Computed values

| Crystal | Case | Functional | Remark | Length of the Ga-Cl bond before it breaks [Å] |
|---|---|---|---|---|
| otherwise clean GaAs(001)-β2(2×4) | reaction Cl* → Cl(g) (desorption of a radical) at a surface Ga atom at the trench's edge, a neighbouring As bears nothing, 2.55 nm² cell | r²SCAN+rVV10 | a carrier lies partly on the slab's underside | 2.20 |